We ran vdW-DF-cx on ScSe3 (scandium selenide) (space group P2_1/m, #11) and found that its density ρ is 5.17 g cm⁻³, its E_compound − E_competing phases is 104 meV atom⁻¹ and its total DOS at the Fermi energy is 0.46 per eV per atom.
When the (110) surface of Mg2CdTeSe2 (space group Cmc2_1, #36) is calculated with the study of adsorption in HSE06+D4 (starting from r2SCAN+rVV10's structures), the O adsorption energy (HSE06+D4) is 1.01 eV, the S adsorption energy (HSE06+D4) is 0.27 eV and the HSE06-D4 adsorption energy of O relative to that of S is 0.742 eV.